First-principles data

| compound | space group | case | functional | remark | result |
|---|---|---|---|---|---|
| amorphous multicomponent oxide with In, Ga and Zn cations in a mole ratio of 1:3:6 | - | O atom (bonded to 2 In and 2 Zn; 2.68 Å from the defect) at an O vacancy holding one H (charge -1; as H on metal; the missing O was bonded to 3 In and 1 Zn; nearest metals In at 2.1 Å, Zn at 2.3 Å, In at 2.4 Å, In at 2.4 Å and In at 3.1 Å) | HSE06 on r2SCAN geometries | such values missed their lab check; a learned potential made the glass; it may ionize in a larger cell; metals trap two of the electrons, and in HSE06 such forms are almost never as stable as charge +1 | C_Q (e²qQ/h) of ¹⁷O -2.04 MHz |
| amorphous In-Ga-Zn oxide (In:Ga:Zn = 1:4:1) | - | O atom (bonded to 3 Ga; 2.78 Å from the defect) at interstitial H (charge +1; as a hydroxyl; nearest metals Ga at 2.3 Å, Ga at 2.4 Å, Ga at 2.7 Å, Ga at 3.0 Å and Ga at 3.0 Å) | r²SCAN | not checked against measurements; a learned potential made the glass; without the cell's charged background, about 0.2 eV higher per unit of positive charge; with the core hole its sign may differ | O 1s binding energy shift in the initial-state approximation, relative to the O mean in the pristine film -0.23 eV; initial-state contribution to the O 1s binding energy shift, referenced to the same atom with no defect present -0.07 eV |
| Mg in place of Hf at the 180° domain wall on (100) in polar orthorhombic (Pca21) HfO2 | - | with the tetragonal pattern kept and the polar layers in register, charge -2, defect at (0, 0, 0) of the non-polar parent's cell, one defect per 51 Å² of wall | r2SCAN on r2SCAN+rVV10 geometries | not checked against measurements; the fixed cell favours places midway through a step; uncorrected for its images' field, which can attract the wall | defect–domain-wall binding energy (positive = attractive) 0.014 eV |
| a-InGaZnO<sub>4</sub> cooled at a rate of 3 × 10¹² K/s | - | In atom (bonded to 5 O and 1 H; to 6 O without the defect; 1.94 Å from the defect) at an O vacancy holding one H (charge +1; as H on metal; the missing O was bonded to 2 In and 2 Zn; nearest metals Zn at 1.9 Å, In at 2.0 Å, Zn at 2.3 Å, In at 2.4 Å and Ga at 3.4 Å) | r²SCAN | such values missed their lab check, which had only other elements; a learned potential made the glass | indium-115 quadrupolar coupling C_Q 185 MHz; quadrupole asymmetry parameter η 0.19 |
| monoclinic HfO<sub>2</sub> | P2<sub>1</sub>/c, monoclinic | Zr<sub>Hf</sub>-N<sub>i</sub> pair, charge +2, spin 1/2, about C1 symmetry, nucleus: N with 2 O at 1.35 to 1.36 Å, 1 Zr at 2.40 Å and 3 Hf at 2.59 to 2.93 Å, part of the defect and with the most spin | DD-PBE0 on HSE06 geometries | - | ¹⁴N isotropic hyperfine coupling constant 42.5 MHz; ¹⁴N dipolar HFCC A<sub>dip</sub> (A∥ = A<sub>iso</sub> + 2A_dip) 42.4 MHz; C<sub>Q</sub>(¹⁴N) 5.16 MHz; net spin within the atom's Voronoi cell 0.670 electrons |
| α-cristobalite SiO<sub>2</sub>(101) surface with 4.9 single silanol groups per nm² | - | band of the Hf-O stretch of OH bonded to Hf (mixed with the motion of the slab's own bonds; the higher in wavenumber of 2 such; one mode per cell) at the reacting site after the step Hf-O-H* + SiH(NMe2)3 → Hf-O-SiH(NMe2)2* + HNMe2 (earlier: HfCl4 binds at O-H and loses Cl as HCl, then H2O replaces the grafted group's Cl with OH, releasing HCl (three times)), in-plane cell area of 1.6 nm² | r2SCAN+rVV10 | such values missed their lab check in r2SCAN+rVV10; the product may have lower forms; less sure, as it couples to atoms that were held | wave number (harmonic) 673 cm-1; harmonic frequency of the deuterated isotopologue (D replacing H) 652 cm-1 |
| HfB<sub>2</sub> | P6/mmm, hexagonal | nitrogen trapped by the boron vacancy, N coordination: 2 B, vacancy E<sub>f</sub> included, N ref.: NH<sub>3</sub> with H<sub>2</sub> evolved, B ref.: pure element | PBEsol on rescaled r2SCAN geometries | not checked against measurements | energy of solution ΔE<sub>sol</sub> (ZPE not included) 4.64 eV; solution energy including r2SCAN zero-point energy 4.21 eV |
| 4H-SiC | P63mc | B on Si's site next to F on C's site, 4H polytype, charge +1, spin 1/2, on the hexagonal site of Si and the quasi-cubic site of C, about C1 symmetry, nucleus: Si with 4 C at 1.89 to 1.92 Å, 3.11 Å from the atom with the most spin | PBEsol on HSE06 geometries | this charge is never the stable one | net spin within the atom's Voronoi cell 0.018 electrons |